Computed values

Compound  Functional  Largest spin moment within a sphere without the 4f moments of Ho [μB]  Best other order less best altermagnet [meV per magnetic atom]
double perovskite Eu₂HoTaO₆  r²SCAN  6.68  -3.0